formula & symmetry & method & remark & ΔEf [eV atom⁻¹] \\
\hline
GaNiMn & No. 194 & hybrid DFT (HSE06) & doubtful & -0.38 \\
Ti6LiAs2 & P-62m & DFT (r2SCAN) & - & -0.47 \\
GaNb10Ge & No. 12 & vdW-DF2 & - & -0.06 \\
InTlCl4Br2 & No. 1 & DFT (r2SCAN) & doubtful: it includes the strain energy of another functional's geometry & -1.05 \\
ordered Rb0.6Na0.4I & No. 71 & PET-OMat-S (machine-learned potential) & - & -1.48 \\
InCu2TlCl6 & No. 148 & SCAN & doubtful: it includes the strain energy of another functional's geometry & -0.97 \\
InPdLaSr & No. 216 & r2SCAN-L & - & -0.50 \\
TaAgAl & Imma & optPBE-vdW & - & 0.04 \\